Within r2SCAN, a neutral carbon vacancy in CaLa2CBi (P4/mmm, no. 123) (30-atom supercell) is found to have a density of states within about 0.4 eV of the Fermi energy of 0.650 states/eV per atom.
Within vdW-DF2, TiRuNiPt (Pmmm, no. 47) is found to have a density of states within about 0.4 eV of the Fermi energy of 0.925 states/eV per atom.